Calculated properties

Formula & Space group & System & Method & Remark & Result \\
\hline
Si$_3$N$_4$ on (111) silicon & - & N vacancy (charge +1; 4.2 Å into the amorphous Si3N4 from the interface; nearest its centre are Si at 1.3 Å, Si at 1.7 Å and N at 2.4 Å) in a stack & PBEsol on HSE06 geometries & atoms' shifts narrowly missed their lab check; one small model of the interface; atoms move off their sites & initial-state Si 2p binding energy shift due to the defect, for a single atom 1.3 Å from the defect centre 0.40 eV; initial-state Si 2p binding energy shift due to the defect, for a single atom 1.7 Å from the defect centre 0.11 eV; initial-state N 1s binding energy shift due to the defect, for a single atom 2.4 Å from the defect centre 0.33 eV; defect-induced N 1s BE shift without final-state effects (one atom 2.6 Å from the defect center, lower signed value of the 2 site types there) 0.49 eV; defect-induced chemical shift of the nitrogen 1s binding energy (initial state, one atom, higher-valued of 2 environments at 2.6 Å from the defect centre) 0.86 eV; defect-induced N 1s BE shift without final-state effects (one atom 2.7 Å from the defect center, lower signed value of the 2 site types there) 0.23 eV \\
C dangling bond (backed by three Si) with the C replaced by N, near the interface of Al$_2$O$_3$ on 4H-SiC(0001) & - & 1.0 Å inside 4H-SiC from interface 2, Al$_2$O$_3$/4H-SiC on the (000-1) C face & r2SCAN & one site in one model; shallow levels aren't counted & most stable charge state from the VBM to the CBM of 4H-SiC 0.00 e \\
bare Co(0001) & - & C atom (bonded to H and 2 N; C-N 1.33 to 1.35 Å) of intact adsorbed 1,2,4-triazole, coverage 1.19 per nm² & RPBE ΔSCF on r2SCAN+rVV10 geometries & its lab check passed, but had no case like this & C 1s BE (vs. E$_F$, one-point calibration to experiment) 285.72 eV \\
amorphous In-Ga-Zn oxide (In:Ga:Zn = 3:1:2) & - & O atom (bonded to 1 In, 1 Ga and 2 Zn; 3.94 Å from the defect) at interstitial H (charge -1; as H on metal; nearest metals Ga at 1.7 Å, In at 1.9 Å, In at 2.3 Å, Zn at 3.2 Å and Ga at 3.5 Å) & r2SCAN & such values missed their lab check; a learned potential made the glass; usually not the lowest form at this charge & C_Q (e²qQ/h) of ¹⁷O -2.45 MHz; EFG tensor asymmetry 0.48 \\
Si$_{0.5}$Ge$_{0.5}$(100) p(2×2) buckled-dimer surface with 6.5 H atoms nm⁻² adsorbed on the initially clean surface & - & reaction 1/2 H2(g) → H(surface), 1.23 nm² slab cell & HSE06//r2SCAN+rVV10 & r2SCAN+rVV10 missed its lab check on metals; one random arrangement of the alloy & cumulative average reaction energy up to this coverage, starting from zero -0.85 eV; mean energy change of the reaction on going from 4.9 nm⁻² to this coverage -0.90 eV \\
a 6-atom Mn cluster on bare WC(0001), ending in W & - & lowest flat-lying form & r2SCAN+rVV10 & - & shortest intracluster Mn–Mn distance 2.74 angstrom; d$_{min}$(W_surf) 2.65 angstrom; net atomic charge summed over the cluster, Bader method 0.77 e; Hirshfeld-partitioned net spin moment on the supported cluster 8.8 μ_B; cluster–substrate binding energy excluding the relaxation of the detached cluster (positive = bound) 14.61 eV \\
a-Al$_2$O$_3$/a-InGa$_3$Zn$_2$O$_8$ stack & - & O atom (bonded to 1 H at 0.98 Å and 2 Al at 1.78 to 1.87 Å; bonded to the added H; 2.4 Å into the amorphous Al2O3 from the interface) at an O vacancy with added 2 H (charge +4; 1.1 Å into the amorphous Al2O3 from the interface) in a stack & r2SCAN ΔSCF on HSE06 geometries & atoms' shifts narrowly missed their lab check; one small model of the interface; includes a wider rearrangement of the stack; an unsure alignment; atoms move off their sites; the passivant doesn't stay bonded at the defect & O 1s chemical shift from the average binding energy in the bulk-like region of the amorphous Al$_2$O$_3$ in the absence of the defect 3.38 eV \\
wurtzite GaN & - & Be–Mg complex (Be$_{Ga}$–Mg$_{Ga}$), total magnetic moment 0 μB for q = 0 and 1 μB for q = -1 & HSE06 & one charge is never the lowest (negative U); the spin is unsure & mass-weighted displacement ΔQ between charge states 0 and -1 5.31 amu^½ Å; maximum atomic displacement between charge states 0 and -1 0.78 angstrom \\
cubic Mo & Im-3m, no. 229 & substitutional Cu-P pair (both on Mo sites), separated by 4.45 Å, their lattice sites by 4.46 Å, 2 host atoms adjacent to both, 108-site supercell & r2SCAN & - & change in total relaxation volume on association of the two defects 0.0 Å³; maximum displacement d$_{max}$ of the host atoms 0.06 angstrom; net Bader charge of copper -0.38 e; shortest copper-molybdenum distance 2.74 angstrom; Cu off-site displacement 0.02 angstrom; net Bader charge of phosphorus -1.01 e \\
MoN & Pnma & added Cd atom, having taken the site of one Mo, which it pushed off & r2SCAN & - & net Bader charge of cadmium 0.91 e; atomic magnetic moment of cadmium 0 μ_B; relaxation volume 29.0 Å³; shortest cadmium-nitrogen distance 2.27 angstrom; shortest cadmium-molybdenum distance 2.77 angstrom \\
reaction of [Ru(C$_2$H$_7$NO)(H$_2$O)$_4$]²⁺ with H$_2$O in water to give [Ru(C$_2$H$_7$NO)(OH)(H$_2$O)$_4$]⁺ and H⁺ & - & ligand, in any protonation state: ethanolamine & PBE0-D3(BJ)/SMD//B3LYP-D4 with no outer waters and a literature proton hydration energy & the same calculation in ωB97M-V/SMD missed its lab check; the method's mean absolute error on like measurements is 4.1 log units & pKa (25 °C) 12.2 \\
amorphous Ta$_2$O$_5$ bearing 4.7 OH groups per square nanometer & - & surface O atom (bonded to 2 H and Ta; donating an H bond to O; 2.0 Å below the adsorbate-free surface's top heavy atom) beside reacted SiCl4 (split into Cl3Si (on O) and Cl (with no bond to the surface)), adsorbate coverage of 0.79 per nm² & PBEsol ΔSCF on r2SCAN+rVV10 geometries & its lab check passed, but had no case like this; one small patch, and a learned potential made the glass; the surface is metastable, as it has a lower form; other products may be lower & O 1s BE (vs. E$_{vac}$ of the adsorbate-free surface, one-point calibration to experiment) 538.74 eV; oxygen 1s core-electron binding energy shift (ΔCEBE) from the same level in the substrate 3.40 eV \\